Calculated properties

With PBEsol, we obtain for a MgLaPd(10-10) slab in No. 189 (19.8 Å film) a density of states within about 0.2 eV of the Fermi level of 0.831 states/eV per atom.
Calculations on a ScAgSn(11-20) slab in No. 187 (9.3 Å film) with PBEsol yield a density of states within about 0.2 eV of the Fermi level of 0.818 states/eV per atom.
Calculations on a La2Au4Ag3(001) slab in No. 69 (14.5 Å film) with HSE12 (remark: doubtful) yield a density of states within about 0.2 eV of the Fermi level of 0.349 states/eV per atom.
Calculations on a Mn3Co4Ga(100) slab in No. 139 (4.0 Å film) with HSEsol yield a density of states within about 0.2 eV of the Fermi level of 0.252 states/eV per atom, a spin polarisation near the Fermi level of 27.11 % and a largest spin moment on one atom of 4.242 μB.